First-principles data

compound; space group; theory; result
triclinic C₁₀H₁₂MnO₄P; P-1, no. 2; r2SCAN+rVV10; "energy above the convex hull 284 meV per atom; E_coh 4.78 eV per atom; density 1.71 g/cc"
triclinic Rb₃Pr₃P₄S₁₆; P-1, no. 2; r2SCAN+rVV10 shifted to the HSE06 gap; "long-wavelength refractive index 2.16; optical permittivity ε_opt 4.67; optical constant n at 589 nm 2.25; long-wavelength birefringence 0.067; 589 nm birefringence 0.085; ν_d 18"
orthorhombic francium platinum antimonide Fr₂PtSb₂; Cmcm, no. 63; r2SCAN+rVV10; "electric field gradient V_zz at Sb 22.4 ×10²¹ V/m²; asymmetry parameter of the electric field gradient at Sb 0.26; size of the Sb NMR quadrupolar coupling C_Q 295 MHz; highest-frequency Sb NQR line 87.3 MHz"
orthorhombic cesium zinc telluride Cs₂ZnTe₂; Ibam, no. 72; HSE06; "calculated direct gap E_g^dir 3.11 eV; calculated energy gap including spin-orbit interaction 2.83 eV; calculated SOC-corrected minimum direct gap 2.86 eV"